Computed values

We ran r2SCAN on Sc3InO2 in Pmmn, orthorhombic and found that its mean imaginary part of the interband dielectric function from 800 to 2500 nm is 15.
When Sb4O2S3 in P-1 is calculated with r²SCAN+rVV10, the formation energy from the elements is -0.62 eV per atom.
When VAgAl2 in P4/mmm, tetragonal is calculated with r2SCAN, the V–Al nearest-neighbor distance is 2.71 Å and the nearest-neighbour Ag–Ag distance is 2.76 Å.
We ran r2SCAN on LaPS in Pnma, orthorhombic and found that its principal component of the electric field gradient at the lanthanum site is -5.72 ×10²¹ V/m², its EFG asymmetry parameter η at the La site is 0.66, its modulus of the lanthanum nuclear quadrupole coupling e²Qq/h is 28.5 MHz, its highest ν_NQR(La) is 5.83 MHz, its principal component of the electric field gradient at the phosphorus site is -13.6 ×10²¹ V/m² and its EFG asymmetry parameter η at the P site is 0.47.
When Ag3GeF7 in Cm is calculated with r2SCAN, the principal component of the electric field gradient at the germanium site is 1.34 ×10²¹ V/m², the EFG asymmetry parameter η at the Ge site is 0.63, the modulus of the germanium nuclear quadrupole coupling e²Qq/h is 6.35 MHz and the highest ν_NQR(Ge) is 1.02 MHz.
We ran r²SCAN+rVV10 on Tl2Cr2SiTe6 in C2/m, monoclinic and found that its Cr spin moment magnitude (with SOC) is 3.13 Bohr magnetons.
When Eu-151 Mossbauer data on EuAl2Se2S2 in Cccm, orthorhombic is calculated with r²SCAN+rVV10, the Eu isomer shift δ (vs. EuF3) is -13.9 mm/s, the europium nuclear quadrupole coupling e²Qq is 8.25 mm/s, the principal component of the electric field gradient at the europium site is 6.57 ×10²¹ V/m² and the EFG asymmetry parameter η at the Eu site is 0.28.
We ran r2SCAN on YInGa2S6 in C2/c, monoclinic and found that its single-crystal elastic constant C11 is 101 GPa, its single-crystal elastic constant C12 is 47.6 GPa, its single-crystal elastic constant C13 is 48.6 GPa, its single-crystal elastic constant C22 is 94.3 GPa, its single-crystal elastic constant C23 is 55.1 GPa and its single-crystal elastic constant C33 is 115 GPa.
When CaMg5Cl12 in C2/m is calculated with r²SCAN+rVV10, the formation energy from the elements is -2.31 eV per atom.
We ran r2SCAN on Ca3Mg9Ag2 in Immm, orthorhombic and found that its optical dielectric constant (real part, 633 nm) is -16 and its absorptive part ε2 of the complex permittivity for 633 nm light is 8.2.
When PtSbS in Pca2_1, orthorhombic is calculated with r2SCAN, the formation energy from the elements is -0.45 eV per atom.
When Th3Bi4 in I-43d, cubic is calculated with r²SCAN+rVV10, the modulus of the bismuth nuclear quadrupole coupling e²Qq/h is 70.8 MHz and the highest ν_NQR(Bi) is 11.8 MHz.
We ran r2SCAN on Ca3CrN3 in P6_3/m, hexagonal and found that its single-crystal elastic constant C11 is 127 GPa, its single-crystal elastic constant C12 is 36.4 GPa, its single-crystal elastic constant C13 is 51.7 GPa, its single-crystal elastic constant C33 is 160 GPa and its single-crystal elastic constant C44 is 46.2 GPa.
When SrPd4Pt in Cmmm is calculated with r2SCAN, the reflectivity at 450 nm is 59 %, the reflectivity at 550 nm is 61 %, the reflectivity at 633 nm is 63 % and the reflectivity at 650 nm is 63 %.
When KCaCl3 in Cmcm, orthorhombic is calculated with r²SCAN+rVV10, the average Bader charge of K is 0.86 e, the average Bader charge of Ca is 1.60 e and the average Bader charge of Cl is -0.82 e.
We ran HSE06 on AsTe2 in C2/m, monoclinic and found that its computed electronic band gap Eg with SOC included is 0.00 eV.
When CaPd2Ag3 in P6/mmm, hexagonal is calculated with r2SCAN, the optical dielectric constant (real part, 633 nm) is -5.4 and the absorptive part ε2 of the complex permittivity for 633 nm light is 9.0.
When CoPdSe4 in P2/m, monoclinic is calculated with r²SCAN+rVV10, the absorptive part of the interband relative permittivity at 3 eV is 13 and the absorptive part of the interband relative permittivity at 5 eV is 4.7.
We ran r2SCAN on Mg2Au2Zn in P4/mbm, tetragonal and found that its mean Bader basin volume V_Bader of Mg is 6.1 Å³, its mean Bader basin volume V_Bader of Au is 30.6 Å³ and its mean Bader basin volume V_Bader of Zn is 18.0 Å³.
When Sr2Sn3 in Immm, orthorhombic is calculated with r2SCAN, the ωp is 4.90 eV, the √⟨v_F²⟩ is 8.18 ×10⁵ m/s, the ρ0λ product is 17.8 ×10⁻¹⁶ Ω m², the ħω_p,min is 1.52 eV, the ωp,max is 7.26 eV and the ρλ product along the best axis is 8.91 ×10⁻¹⁶ Ω m².
We ran r²SCAN+rVV10 on C7H6CuMo2N4O7 in P-1, triclinic and found that its N–H nearest-neighbor distance is 1.07 Å, its C–H nearest-neighbor distance is 1.08 Å, its C–N nearest-neighbor distance is 1.33 Å, its nearest-neighbour N–N distance is 1.33 Å, its O–H nearest-neighbor distance is 1.56 Å and its Mo–O nearest-neighbor distance is 1.71 Å.
We ran r2SCAN on VNi5In in P4/mmm, tetragonal and found that its nearest-neighbour Ni–Ni distance is 2.44 Å, its V–Ni nearest-neighbor distance is 2.44 Å and its Ni–In nearest-neighbor distance is 2.64 Å.
We ran r²SCAN+rVV10 on BaLaRh2Sb2 in P-3m1, trigonal and found that its worst-axis ρ0λ is 243 ×10⁻¹⁶ Ω m².
When V2CoPt3 in Cmmm, orthorhombic is calculated with r2SCAN, the highest spin moment in any atom-centred sphere is 1.87 Bohr magnetons.